Computed values

* a-InGaZnO4 surface at a coverage of 6.9 OH/nm², band of the bend of OH bonded to two Zn (the higher in wavenumber of 2 such; one mode per cell) at the reacting site before the step O-H* + O-WF5* → (O)2WF4* + HF (earlier: WF6 binds at O-H and loses F as HF), 1.2 nm² cell: r2SCAN+rVV10 (remark: such values missed their lab check in r2SCAN+rVV10; one small patch, and a learned potential made the glass) harmonic normal-mode frequency 893 cm^-1, harmonic frequency with H replaced by D 670 cm^-1
* α-cristobalite SiO2(101) with 4.9 single silanols per nm², band of the O-H stretch of OH bonded to Si (one mode per cell) at the reacting site before the step Hf-O-H* + TiCl4 → Hf-O-TiCl3* + HCl (earlier: HfCl4 binds at O-H and loses Cl as HCl, then H2O replaces the grafted group's Cl with OH, releasing HCl (three times)), 1.6 nm² cell: r2SCAN+rVV10 (remark: such values missed their lab check in r2SCAN+rVV10) harmonic normal-mode frequency 3795 cm^-1, anharmonic wavenumber ν̃_anh (Morse approximation) 3608 cm^-1, harmonic frequency with H replaced by D 2763 cm^-1
* Ir(111) with 0.25 ML of O in fcc hollows, (2×2), band of the skeletal bend at CH bonded to two C and Ru (mixed with the antisymmetric Ru-C stretch of CH bonded to two C and Ru; skeletal bend at C bonded to two C, Ir and Ru; the lower in wavenumber of 2 such; 4 modes per cell) at the reacting site after the step RuCp2 → C10H9Ru* + H* (RuCp2 dissociates at a C-H bond of a ring), 1.0 nm² cell: DFT (PBEsol) (remark: such values missed their lab check in r2SCAN+rVV10; the product may have lower forms) intensity-weighted average harmonic wavenumber 575 cm^-1
* β-Si3N4(0001) with 6.0 NH2 and 6.0 NH per nm², band of the scissor of CH2 bonded to two C (one mode per cell) at the reacting site after the step N-H* + Ru(EtCp)(dmpd) → N-Ru(EtCp)* + Hdmpd (dmpd = 2,4-dimethylpentadienyl), 1.5 nm² cell: DFT (PBEsol) (remark: such values missed their lab check in r2SCAN+rVV10; the product may have lower forms) harmonic normal-mode frequency 1392 cm^-1
* wurtzite aluminum nitride, C–Be defect pair (CN–BeAl), charge +4, C1 symmetry, local vibrational mode: the highest of 3, mainly a stretch of N-C: PBEsol at r2SCAN's lattice harmonic vibrational frequency (72-site supercell, single k-point) 1168 cm^-1
* zinc-blende AlAs (space group F-43m), C on As's site next to Te on As's site, charge 0, Cs symmetry, local vibrational mode: the 3rd highest of 13 found about its light atoms, mainly a stretch of Al-C: RPBE at r2SCAN's lattice (remark: further local modes may be missing) harmonic vibrational frequency (64-site supercell, single k-point) 613 cm^-1
* hydroxylated m-HfO2(-111) with 2.3 terminal and 2.3 bridging OH groups per nm², gain peak (mostly the O-H stretch of OH bonded to Al and Hf) in the infrared difference spectrum (after less before, reacting groups only, field normal to the surface, 20 cm-1 line width) of the step O-H* + AlMe3 → O-AlMe2* + CH4, 1.3 nm² cell: r2SCAN+rVV10 (remark: such values missed their lab check in r2SCAN+rVV10; the product may have lower forms) harmonic normal-mode frequency 3749 cm^-1
* clean Mo(110) surface, band of the C-H stretch of CH3 bonded to In and Mo (the higher in wavenumber of 2 such; one mode per cell) at the reacting site after the step InMe3 → InMe2* + Me*, 1.1 nm² cell: r2SCAN+rVV10 (remark: such values missed their lab check in r2SCAN+rVV10; the product may have lower forms) harmonic normal-mode frequency 3036 cm^-1, anharmonic wavenumber ν̃_anh (Morse approximation) 2904 cm^-1, harmonic frequency with H replaced by D 2204 cm^-1
* hydroxylated α-Al2O3(0001), with 15.3 bridging OH per nm², band of the O-H stretch of OH bonded to two Al (mixed with the O-H stretch of weakly hydrogen-bonded OH bonded to two Al; one mode per cell) at the reacting site before the step O-H* + (O)2MoF4* → (O)3MoF3* + HF (earlier: MoF6 binds at O-H and loses F as HF, then the grafted group loses F as HF to another O-H), 1.4 nm² cell: r2SCAN+rVV10 (remark: such values missed their lab check in r2SCAN+rVV10) harmonic normal-mode frequency 3794 cm^-1, harmonic frequency with H replaced by D 2761 cm^-1
* otherwise H-covered Si(110), band of the antisymmetric C-H stretch of CH3 bonded to Si (2 modes per cell) at the reacting site after the step SiH3CH3(g) → SiH2CH3* + H* (at two bonded surface atoms (bare Ge and bare Ge)), 1.3 nm² cell: r2SCAN+rVV10 (remark: the product may have lower forms) intensity-weighted average harmonic wavenumber 3102 cm^-1, anharmonic wavenumber ν̃_anh (Morse approximation) 2975 cm^-1, harmonic frequency with H replaced by D 2295 cm^-1
* 4H-silicon carbide, N–N defect pair (N_i–N_C), 4H polytype, charge +1, Cs symmetry, local vibrational mode: the highest of 5, mainly a stretch of C-N: RPBE at r2SCAN's lattice mode frequency (harmonic) 1289 cm^-1
* zincblende gallium(III) arsenide, H–As defect pair (H_i–As_Ga), charge -1, C3v symmetry, local vibrational mode: the 2nd highest of 2, a bend or wag of H across its bond to As, 2-fold degenerate: PBEsol at r2SCAN's lattice harmonic vibrational frequency (64-site supercell, single k-point) 698 cm^-1
* CaF2 (space group Fm-3m), vacancy of Ca next to interstitial H, charge -1, C2v symmetry, local vibrational mode: the 3rd highest of 4, a bend or wag of H across its bonds to F and F: HSE06 at r2SCAN's lattice harmonic vibrational frequency (72-site supercell, single k-point) 1236 cm^-1
* (2×2)-O/Ru(0001), 0.25 ML in hcp hollow sites, band of the antisymmetric C-H stretch of CH3 bonded to Ru (2 modes per cell) at the reacting site after the step InMe3 → InMe2* + Me*, 1.0 nm² cell: rev-vdW-DF2 (remark: such values missed their lab check in r2SCAN+rVV10; the product may have lower forms) intensity-weighted average harmonic wavenumber 2971 cm^-1
* 2H-WSe2 (space group P63/mmc), O on Se's site next to Ta on W's site, 2H polytype, at the measured lattice, charge -1, Cs symmetry, local vibrational mode: the 2nd highest of 4: hybrid DFT (HSE06) mode frequency (harmonic) 495 cm^-1
* ZrO2(001) (monoclinic, hydroxylated, 7.5 bridging OH/nm²), band of the bend of OH bonded to two Zr (the 2nd highest in wavenumber of 4 such; one mode per cell) at the reacting site before the step O-H* + SiMe3(NMe2) → O-SiMe3* + HNMe2, 1.1 nm² cell: r2SCAN+rVV10 (remark: such values missed their lab check in r2SCAN+rVV10) harmonic normal-mode frequency 694 cm^-1, harmonic frequency with H replaced by D 532 cm^-1
* wurtzite gallium(III) nitride, N–B defect pair (N_i–B_Ga), charge +2, Cs symmetry, local vibrational mode: the 5th highest of 11, mostly of atoms other than the defect's N and B: DFT (r2SCAN) mode frequency (harmonic) 803 cm^-1, harmonic wavenumber ν̃ after ¹¹B → ¹⁰B isotope substitution of the defect boron atom 805 cm^-1
* zinc-blende CdTe (space group F-43m), Cl on Te's site next to interstitial H, charge 0, Cs symmetry, local vibrational mode: the highest of 4, an asymmetric Cd-H-Cd stretch: PBEsol at r2SCAN's lattice (remark: rough, as the stretch pulls hard on its neighbours) harmonic vibrational frequency (64-site supercell, single k-point) 1346 cm^-1
* MgO (space group Fm-3m), B on Mg's site next to Ti on Mg's site, charge +1, C1 symmetry, local vibrational mode: the 3rd highest of 4, mostly of atoms other than the defect's B: HSE06 at r2SCAN's lattice (remark: its lab check passed, but had no case like this) mode frequency (harmonic) 883 cm^-1
* α-quartz germanium oxide (space group P3121, #152), H–vacancy defect pair (H_i–v_O), charge +1, C1 symmetry, local vibrational mode: the 4th highest of 4, mostly of atoms other than the defect's H, in a phonon gap: DFT (r2SCAN) (remark: its lab check passed, but had no case like this) mode frequency (harmonic) 419 cm^-1, harmonic frequency with the defect's H replaced by D 410 cm^-1, harmonic wavenumber after ¹⁶O → ¹⁸O isotopic substitution of one oxygen atom 1.00 Å from the defect's hydrogen 404 cm^-1
* zincblende boron arsenide, C replacing As (CAs), charge -1, Td symmetry, local vibrational mode: the highest of 4, 3-fold degenerate: RPBE at r2SCAN's lattice (remark: may lie within the host's longitudinal optical band) harmonic vibrational frequency (64-site supercell, single k-point) 734 cm^-1
* cubic scandium(III) oxide, N–N defect pair (NO–NO), charge +3, C1 symmetry, local vibrational mode: the only one, mainly a stretch of N-N: PBEsol at r2SCAN's lattice (remark: its lab check passed, but had no case like this) mode frequency (harmonic) 1851 cm^-1
* TiN(111) (1 ML NH on the next-layer N sites), band of the symmetric Mo-O stretch of O bonded to Mo (one mode per cell) at the reacting site after the step N-H* + MoO2Cl2 → N-MoO2Cl* + HCl, 0.9 nm² cell: DFT (PBEsol) (remark: such values missed their lab check in r2SCAN+rVV10; an idealized termination; the product may have lower forms) harmonic normal-mode frequency 943 cm^-1
* α-germanium, Sn–N defect pair (SnGe–NGe), at the measured lattice, charge 0, C3v symmetry, local vibrational mode: the 2nd highest of 2, 2-fold degenerate: DFT (PBEsol) harmonic vibrational frequency (64-site supercell, single k-point) 371 cm^-1